At the G0W0@r²SCAN level, Mg2N3V in Cmc2_1 shows an onset energy of fast electron-initiated impact ionization (G0W0) of 6.56 eV, a calculated G₀W₀ QP energy gap taken as input to the ionization rates of 3.48 eV, an onset of fast hole impact ionization (II) in one-shot GW of 12.8 eV and a G_0W_0 lifetime τ_e at E − E_CBM = 15 eV of 0.75 fs. According to G0W0@r²SCAN, GeIn2Te in I-42d has an onset energy of fast electron-initiated impact ionization (G0W0) of 4.74 eV, a calculated G₀W₀ QP energy gap taken as input to the ionization rates of 0.44 eV, an onset of fast hole impact ionization (II) in one-shot GW of 3.5 eV and a G_0W_0 lifetime τ_e at E − E_CBM = 15 eV of 0.47 fs. According to G0W0@r²SCAN, Bi6O12Zr in P1 has an onset energy of fast electron-initiated impact ionization (G0W0) of 6.82 eV, an onset of fast hole impact ionization (II) in one-shot GW of 4.6 eV, a G_0W_0 lifetime τ_e at E − E_CBM = 15 eV of 1.03 fs and a calculated G₀W₀ QP energy gap taken as input to the ionization rates of 2.82 eV. At the G0W0@r²SCAN level, AsSbSe3 in P2_1/c shows an onset energy of fast electron-initiated impact ionization (G0W0) of 5.08 eV, an onset of fast hole impact ionization (II) in one-shot GW of 3.7 eV, a G_0W_0 lifetime τ_e at E − E_CBM = 15 eV of 0.50 fs and a calculated G₀W₀ QP energy gap taken as input to the ionization rates of 1.89 eV.